Simulation summary

Within r2SCAN, Cs2PtF6 in Fm-3m is found to have a theoretical energy gap of 3.33 eV.
NdThP₃Se in P2₁/m was studied in HSE06 (remark: 4f levels left out), where its theoretical energy gap equals 0.19 eV.
Within r2SCAN, Ba2P2O7 in C2/c is found to have a theoretical energy gap of 5.99 eV.
Within HSE06, TmN in Fm-3m (remark: 4f levels left out) is found to have a theoretical energy gap of 1.02 eV.
Within HSE06, AsClF4 in P1 is found to have a theoretical energy gap of 5.56 eV.
K₇LiSc₈Cl₁₆F₁₆ in Fmm2 was studied in HSE06, where its theoretical energy gap equals 6.03 eV.
Within HSE06, PaN₂ in Fm-3m is found to have a theoretical energy gap of 0.00 eV.
ZrOSe in P2₁3 was studied in HSE06, where its theoretical energy gap equals 2.95 eV.
Within HSE06, AlOCl in Pmmn is found to have a theoretical energy gap of 7.26 eV.
Within PBEsol, Ho₂NiAu₂Sb₂ in P-4m2 (remark: 4f levels left out) is found to have a theoretical energy gap of 0.00 eV.
CaBeZnAs2 in P-3m1 was studied in r2SCAN+rVV10, where its theoretical energy gap equals 0.86 eV.
Within HSE06, Pb₃Mg₄TiO₁₂ in P1 is found to have a theoretical energy gap of 2.75 eV.